Formula & Space group & System & Functional & Remark & Result \\
\hline
2H-MoS2 (P63/mmc) doped on the S site to As/(As + S) = 6.25% (2.3×10²¹ cm⁻³) & - & bulk layered crystal, periodic array of neutral dopants, at the undoped r2SCAN+rVV10 lattice, no spin-orbit coupling & TASK on r2SCAN+rVV10 geometries & the same calculation in HSE06 missed its lab check; the band is ill-defined at some k-points; the mass is rough, as the band is strongly mixed & m*_opt (holes) 0.982 m0; ωp (unscreened) 1.80 eV \\
TiO2 in the rutile structure with In on 2 of the Ti sites and 1 O site left vacant in 12 formula units & - & lowest arrangement found, stress-free, space group Pm & r2SCAN+rVV10 & not checked against measurements; the rutile cell can't hold a distortion that may lower it & effective coordination number (ECoN) of Ti 5.3; largest deviation of Ti from its ideal lattice site 0.38 Å; largest deviation of O from its ideal lattice site 0.24 Å \\
bare W(110) & - & ordered monolayer of the carboxylic acid C19H38O2 (R-COOH → RCOO* + ½ H2, R = octadecyl), 4.72 molecules per nm², 1 per cell & optB88-vdW on rev-vdW-DF2 geometries & not checked against measurements; noisy by about 0.05 eV & Φ_bare 5.07 eV \\
bare Cu(111) & - & MoCl5 adsorbed on a full inhibitor layer of ethanol (bound by EtOH → C2H5O* + ½ H2; 4.7 per nm²), 1.48 nm² cell & rev-vdW-DF2//r2SCAN+rVV10 & not checked against measurements; the inhibitors move aside, over an unknown barrier & ΔE_ads for the molecularly adsorbed state (negative = stable) -2.10 eV \\
cubic rocksalt (B1) Al0.67Sc0.33N doped with silicon on 6.25% of the cation sites, charge-balanced by vacancies on 2.08% of the cation sites & - & stress-free, one quasi-random Al28Sc16Si3N48 cell & r2SCAN+rVV10 & - & N effective coordination number 5.5; mean bond length at N sites 2.077 Å \\
cyclo[CH(CH2CH3)CH2CH2CH2CH2] adsorbed on Ru(10-15) & - & - & rev-vdW-DF2 & this method missed its lab check on binding energies & Gibbs free energy change on adsorption (harmonic) at 200 °C and 10 Pa 0.18 eV; Gibbs free energy change on adsorption (harmonic) at 300 °C and 10 Pa 0.45 eV; Gibbs free energy change on adsorption (harmonic) at 400 °C and 10 Pa 0.71 eV \\
Σ29 (423)[11-2] symmetric tilt grain boundary in fcc Rh & - & - & r2SCAN meta-GGA & this method missed its lab check & grain boundary energy (γgb) 1.354 J m⁻²; excess volume per unit area 0.28 Å \\
BaIrIn2 & Cmcm & r2SCAN structure, axes a < c < b & r2SCAN + Boltzmann transport with a constant mean free path & this method missed its lab check; a component's sign depends on the scattering that is assumed; so anisotropic that a polycrystal's value can lie far from the mean & weak-field ordinary Hall coefficient at 295 K with the magnetic field along the a axis -0.434 ×10⁻¹⁰ m³/C; ordinary RH at 295 K (H ∥ b, low-field limit, negative if electron-like) 1.85 ×10⁻¹⁰ m³/C; weak-field ordinary Hall constant at 295 K for a c-axis field (positive if hole-like) 3.88 ×10⁻¹⁰ m³/C; directionally averaged low-field Hall coefficient R0 at T = 295 K 1.77 ×10⁻¹⁰ m³/C \\